DFT results

isolated system of one neutral barium atom and one neutral rhenium atom, energy: CM frame, scattering: classical, potential: repulsive part, state: lowest found by scalar-relativistic ωB97M-V (remark: not checked against measurements) → momentum-transfer cross section (at 100 eV) 5.68 Å², momentum-transfer cross section (at 300 eV) 3.78 Å², momentum-transfer cross section (at 1000 eV) 2.20 Å², momentum-transfer cross section (at 3000 eV) 1.24 Å²